DFT results

Cs3HSe2O8 (space group C2/m) was studied in HSE06, where its calculated minimum direct energy gap equals 6.08 eV and its calculated band gap with SOC equals 6.07 eV.

PbZrV2O8 (space group P-3m1) was studied in r2SCAN shifted to the HSE06 gap, where its ordinary index n$_o$ at 589 nm (E ⊥ c) equals 2.07 and its refractive index n$_c$ at 589 nm equals 2.16.